DFT results

Within r2SCAN+rVV10, a (100) slab of Zr3Zn3N (Fd-3m, cubic) is found to have a surface energy per unit area of 2.22 J m-2.

Within DFT-r2SCAN, a (111) slab of Sc16InGe7Se32 (P-43m, cubic) is found to have a surface energy per unit area of 0.47 J m-2.

The (010) surface of NiB (Cmcm) (no spin) was studied in DFT-r2SCAN, where its surface energy per unit area equals 1.96 J m-2.

A (120) slab of ZnZrN2 (Pna21, orthorhombic) was studied in DFT-r2SCAN, where its surface energy per unit area equals 1.65 J m-2.